Calculated properties

According to r²SCAN+rVV10, a proton bound to O at the head-to-tail 90° domain wall on (011) in polar orthorhombic (Pca21) HfO2 (a twin that exchanges b and c, by the operation (a,c,b), charge +1, defect at (0.25, 0.75, 0.25) of the non-polar parent's cell, O site 3-fold in one domain and 4-fold in the other, one defect per 74 Å² of wall) (remark: the proton changes its anion as the wall passes; the defect changes its form as the wall passes) has a minimum H bond length at the lowest-energy domain-wall site of 0.97 Å and a H Bader charge at the energetically favoured wall site of 0.57 e.
According to r²SCAN+rVV10, H impurity replacing O at the 180° DW on (010) in the polar o-phase (Pca2_1) of Hf0.5Zr0.5O2 (wall retaining the tetragonal pattern and polar-layer alignment, layer-by-layer cation order along [001], q = +1, defect at reduced coordinates (0.25, 0.75, 0.25) of the nonpolar parent structure, 3-fold oxygen site, 53 Å² of wall per defect) has a minimum H bond length at the lowest-energy domain-wall site of 2.09 Å, a H Bader charge at the energetically favoured wall site of -0.64 e, a smallest H bond length, lower-energy domain of 2.13 Å and a Q_B(H), lower-energy domain of -0.65 e.